Calculated properties

Al4Fe5Pb in P4/mmm; GGA-PBEsol; atomic volume 13 Å^3/atom
CoMnP in P-62m; SevenNet-l3i5 (machine-learned potential); lowest zone-center optical phonon frequency (negative if imaginary) 115.7 cm^-1